First-principles data

layered hexagonal (held flat) Al0.75Sc0.25N with P on 2.08% of the anion sites, stress-free, one quasi-random Al36Sc12PN47 cell by HSE06 on r2SCAN+rVV10 geometries (remark: not checked against measurements) -> energy relative to the wurtzite phase 151.4 meV per formula unit
O adsorbed on clean Ag(100), coverage 12.0 nm⁻², reaction 1/2 O2(g) → O(surface), 1.33 nm² slab cell by RPBE//r2SCAN+rVV10 (remark: r2SCAN+rVV10 missed its lab check; a rebuilt layer, which a real surface needn't reach) -> mean reaction energy (from zero up to this coverage) -0.05 eV, mean reaction energy (from 9.0 per nm² up to this coverage) 0.34 eV
C2H5 on CH2CHCH2/Mo(110) at a precoverage of 2.7 CH2CHCH2/nm², slab cell with a surface area of 1.12 nm² by RPBE//rev-vdW-DF2 (remark: the same calculation in rev-vdW-DF2 missed its lab check on clean surfaces) -> formation energy (against CH4(g) and H2(g)) 1.72 eV, change in adsorption energy from the clean surface (positive if weaker) 0.39 eV
H_i defect in amorphous In-Ga-Sn oxide, cation ratio In:Ga:Sn = 4:1:1, average over sites by HISS (remark: a learned potential made the glass; not checked against measurements; some of its traps are shallow in r2SCAN, and may ionise in a larger cell) -> energy as a hydroxyl beside two trapped electrons less that as a hydride (charge -1) -0.39 eV
4H-SiC, vacancy–magnesium defect pair (V_C–Mg_Si), 4H polytype, charge -1, Cs symmetry, atom: the defect's Mg, with 3 C as neighbours by r2SCAN meta-GGA -> single-atom (Einstein) wavenumber (stiffest axis, with all other atoms held) 393 cm-1, single-atom (Einstein) wavenumber (middle axis, with all other atoms held) 364 cm-1, single-atom (Einstein) wavenumber (softest axis, with all other atoms held) 269 cm-1
SiH4* → SiH3* + H* over Si-terminated CoSi2(111) in the presence of 1.8 PF3 per nm², slab cell with a surface area of 1.12 nm² by r2SCAN+rVV10//rev-vdW-DF2 (remark: the same calculation in rev-vdW-DF2 missed its lab check on clean surfaces' barriers) -> activation barrier from the adsorbed reactant 0.44 eV, reverse activation barrier from the separately adsorbed products 1.67 eV, energy of the transition state relative to the gas-phase reactant 0.20 eV
O vacancy with 2 added F near the interface of Al2O3 on As-terminated GaAs(001), located 1.8 Å into the amorphous Al2O3 film from interface 1, the upper As-terminated (001) GaAs surface by HSE06 hybrid DFT (remark: one site in one model) -> net spin moment (charge state 0) 0.00 μB
low-cristobalite SiO2(101) with 4.9 single silanol groups per square nanometre, reaction O-W(NtBu)2(NMe2)* + O3 → O-W(NtBu)2(NMeCH2-OOOH)* (oxidant's insertion; following O-H* + W(NtBu)2(NMe2)2 → O-W(NtBu)2(NMe2)* + HNMe2; the grafted W is bonded to one O of the surface), in-plane supercell area 1.63 nm² by RPBE//r2SCAN+rVV10 (remark: not checked against measurements; a higher saddle may lie on the way; a lower path may exist; one determinant describes ozone poorly) -> transition-state energy (relative to the separated reactants) 0.16 eV, reverse barrier 1.30 eV
aqueous-phase rupture of the Ta–N linkage in TaO(OH)2-NHTaO(OH)2, a molecular model of surface-oxidised tantalum nitride, by H2O2 whose O–O bond stays unbroken, 3 additional explicit waters, etchant concentration 1 mol/L, via initial coordination of the entering group to the metal by LC-ωPBE-D3(BJ)/SMD//B3LYP-D4 (remark: this method missed its lab check; the metal has fewer neighbors than in many solids, so may react far more easily than its film; the metal may hold too few waters; ωB97M-V's barriers on metals are below measured ones; forms with a further bridge, which can be much lower, were left out) -> Gibbs energy barrier at 25 °C (largest rise from the reactants or any minimum reached first) 43.4 kJ/mol, log10 of the Eyring rate per bond in s⁻¹ (25 °C, 1 mol/L of etchant) 5.2
cubic Si [No. 227], Ru on Si's site at the perfect 60° dislocation, Burgers vector 1/2⟨110⟩, line along ⟨110⟩, glide plane (111), core structure: glide set, with a 5/7 ring and its core atoms paired along the line, one defect per 15.4 Å of line by r2SCAN meta-GGA (remark: this method missed its lab check) -> binding energy to the dislocation (positive if they attract, Fermi level 0.21 eV above the valence band) 0.65 eV, binding energy to the dislocation (positive if they attract, Fermi level 0.34 eV above the valence band) 0.65 eV
solution equilibrium [Cr(H2O)6]^3+ + C2H4O7P2^4- <=> [Cr(C2H5O7P2)(OH)(H2O)3]^- + 2 H2O (water as solvent), ligand, in any protonation state: 1-hydroxyethane-1,1-diphosphonate by LC-ωPBE-D3(BJ)/SMD//B3LYP-D4 with no outer waters (remark: the same calculation in ωB97M-V/SMD missed its lab check; the method's mean absolute error on like measurements is 10.4 log units) -> log10 of the binding constant at 25 °C 53.7
oxidation of the Si-Si bond in the silicon cluster model SiF3-SiH2F by H2O2 in aqueous solution, reactants plus 3 explicit H2O, etchant conc. 1 M, multistep oxidative route by r2SCAN-D4/SMD//B3LYP-D4 (remark: this method missed its lab check) -> Gibbs energy of the reactant complex relative to the separated reactants (25 °C) 9.5 kJ/mol, Gibbs energy of the first transition state relative to the separated reactants (Si-O forms, 25 °C) 16.7 kJ/mol, Gibbs energy of the first intermediate relative to the separated reactants (with the bond whole, 25 °C) 7.5 kJ/mol, Gibbs energy of the second transition state relative to the separated reactants (H transfer, 25 °C) 4.9 kJ/mol, Gibbs energy of the second intermediate relative to the separated reactants (with the bond whole, 25 °C) 6.0 kJ/mol, Gibbs energy of the third transition state relative to the separated reactants (2 Si-O bonds form, Si-Si breaks, O-O breaks and H transfer, 25 °C) -3.6 kJ/mol
ZrCl4/β-Si3N4(10-10) adsorption system, bare surface, adsorbed without dissociation, 0.76/nm² by r2SCAN+rVV10 (remark: the gap nearly closes, so it's sensitive to the cell and method; at best metastable, as a reacted form is lower in r2SCAN+rVV10) -> shortest bond from adsorbate Cl to surface Si 2.37 Å, largest change in Zr-Cl bond length on adsorption 0.127 Å
SiHI2* → SiI2* + H* on Cl-precovered, Si-terminated Mo3Si(110) (4.4 Cl/nm²), slab cell with a surface area of 1.35 nm² by r2SCAN+rVV10//rev-vdW-DF2 (remark: the same calculation in rev-vdW-DF2 missed its lab check on clean surfaces' barriers; the layer rearranges into a higher form than its reference, and a lower one may exist) -> activation barrier from the adsorbed reactant 0.26 eV
monoclinic HfO2 [No. 14], tin–carbon defect pair (Sn_Hf–C_O), charge -1, spin 1/2, on the O site with 4 Hf at a mean 2.20 Å, about C1 symmetry, nucleus: Hf with 6 O at 2.03 to 2.28 Å and 1 C at 2.24 Å, 2.24 Å from the atom with the most spin by PBEsol on HSE06 geometries (remark: this charge is never the stable one; the isotropic part lacks core polarization) -> isotropic ¹⁷⁷Hf hyperfine coupling a 57.1 MHz, axial ¹⁷⁷Hf hyperfine coupling b (A∥ = a + 2b) 7.95 MHz
amorphous InZnO_x (In/Zn = 2/1), O atom (bonded to 3 In and 1 Zn at 2.02 to 2.38 Å), quenched structure 7, no defects by HSE06 on r2SCAN geometries (remark: such values missed their lab check; a learned potential made the glass) -> quadrupole coupling C_Q of ¹⁷O 4.34 MHz
tetragonal BaTiO3 [No. 99], tetragonal perovskite, sheared along [101] on the (010) plane, otherwise stress-free by r2SCAN meta-GGA (remark: in r2SCAN the structure is unstable, or nearly so, even before it's strained; the structure may change to another form before the highest stress; on a coarse k-mesh that may miss the band edges) -> band gap (at r2SCAN's highest stress) 2.78 eV
HCOOH* → HCOO* + H* step on an Ru(10-15) slab with 1.2 chd per nm² already adsorbed, 1.69 nm² cell, chd: 1,3-cyclohexadiene by optB88-vdW//rev-vdW-DF2 (remark: the same calculation in rev-vdW-DF2 missed its lab check on clean surfaces' barriers) -> activation barrier from the adsorbed reactant 0.31 eV, reverse activation barrier from the separately adsorbed products 1.60 eV
amorphous GaZnO_x (Ga/Zn = 5/1), O atom (bonded to 2 Ga and 1 Zn at 1.82 to 2.00 Å), quenched structure 6, no defects by r2SCAN meta-GGA (remark: such values missed their lab check; a learned potential made the glass) -> quadrupole coupling C_Q of ¹⁷O 5.77 MHz, field-gradient asymmetry η 0.36
single adatom of Mo on Al(111) with one quarter of its top-layer sites taken by Zr by r2SCAN+rVV10 (remark: functionals disagree on its spin; the added element's arrangement is assumed) -> distance to the nearest Al atom (at the easiest hop's saddle) 2.50 Å, height above the clean surface's outermost atom (at the easiest hop's saddle) 1.80 Å, Bader charge (at the easiest hop's saddle) -0.64 e, magnitude of its Hirshfeld spin moment (at the easiest hop's saddle) 3.65 μB
elementary step CHOH* + * → HCO* + H* on Rh(100) by optB88-vdW//rev-vdW-DF2 (remark: not checked against measurements) -> reaction energy (each species adsorbed separately) -0.67 eV
uncovered (111) face of copper, surface Cu atom (bonded to 9 Cu, and to Zr of the adsorbate; 0.1 Å above the adsorbate-free surface's top heavy atom) beside intact adsorbed Zr(NMe2)4, adsorption density 0.67 nm⁻² by PBEsol ΔSCF on r2SCAN+rVV10 geometries (remark: its lab check passed, but had no case like this) -> core-level Cu 2p3/2 binding energy (from the Fermi level, calibrated to one measured line) 932.62 eV, core-level Cu 2p3/2 binding-energy shift (relative to the substrate's own line) -0.20 eV
bare Ni(111), ordered monolayer of the alkyne C14H26 (R-C≡CH → RCC* + ½ H2, R = dodecyl), 4.81 molecules per nm², 1 per cell by optB88-vdW on rev-vdW-DF2 geometries (remark: this kind of calculation missed its lab check; such changes were mostly too negative; noisy by about 0.05 eV) -> change in work function on coating -1.46 eV
a shorted capacitor of wurtzite Al0.67Sc0.33N (0001) between Mo(110) electrodes, 8 cation planes thick, ordered alloy with zigzag chains of the rarer cation, bcc Mo strained to fit the film, abrupt single-domain model, with Sc in place of all the outermost cations at its top interface, polarized away from the top interface by RPBE on r2SCAN+rVV10 geometries (remark: not checked against measurements; carriers spilled into the film in r2SCAN+rVV10, so barriers and fields reflect a pinned band edge, not the interface) -> shift of the top interface's electron barrier from the stoichiometric interface's -1.32 eV